First-principles data

Ba5Pt2O9 in P321, Cl on O's site, site 6g at 0.18 0.49 0.03, in the growth that favours it most / r²SCAN with HSE06 band edges / formation energy with Fermi level in mid gap: 2.10 eV
monoclinic ZrO$_{2}$, gallium atom occupying a zirconium lattice site adjacent to a gallium atom occupying a zirconium lattice site / r2SCAN / transition level above valence band (0/-2): 0.77 eV
BaPbO3 in Imma, holes / HSE06+SOC / Seebeck coefficient at 900 K (doping 1e+18 per cm³): -56 μV/K / Seebeck coefficient at 900 K (doping 1e+19 per cm³): 212 μV/K / Seebeck coefficient at 900 K (doping 1e+20 per cm³): 345 μV/K / Seebeck coefficient at 900 K (doping 1e+21 per cm³): 159 μV/K
La$_{2}$GaN$_{3}$ in C2/c, free holes / HSE06+SOC / highest power factor over relaxation time (with a coefficient of at least 100 microvolt per K, 300 K): 12 ×10¹⁰ W/(m K² s)
Zr2MnPd in P4/mmm, neutral Mn vacancy, Mn-rich / r2SCAN / unrelaxed formation energy: 2.22 eV
CsMnAs in P4/nmm / r2SCAN / Neel temperature: 322 K / fastest magnon speed: 31 km/s
ScVO$_{3}$ in R$\bar{3}$ / r²SCAN+SOC / magnetic anisotropy constant: -0.35 MJ/m³ / magnetic anisotropy energy: -0.12 meV per magnetic atom
Mg$_{2}$AsN$_{3}$ in Cmc2$_{1}$, vanadium atom occupying a magnesium lattice site / r²SCAN with HSE06 band edges / transition level above valence band (+3/+2): 0.38 eV